Task: estimate the LAK on r2SCAN geometries result for an O atom (bonded to 3 In and 1 Ga at 1.89 to 2.50 Å) in amorphous-phase InGaZnO4 (defect-free, quenched sample 7) (remark: such values missed their lab check; a learned potential made the glass).
Answer: oxygen-17 quadrupolar coupling C_Q -3.92 MHz

Q: What does r2SCAN+rVV10 give for a surface O atom (bonded to Si, and to Si of the adsorbate; 0.4 Å below the adsorbate-free surface's top heavy atom) beside the adsorbed product of the step O-SiMe2(NMe2)* + H2O → O-SiMe2(OH)* + HNMe2 (earlier: SiMe2(NMe2)2 binds at O-H and loses NMe2 as HNMe2) on OH-terminated amorphous SiO2 (4.1 OH nm⁻²) (coverage 0.69 per nm²) (remark: one small patch, and a learned potential made the glass; the surface is metastable, as it has a lower form; the product may have lower forms)?
A: The O–Si bond length is 1.60 Å and the O–Si bond length to the adsorbate is 1.64 Å.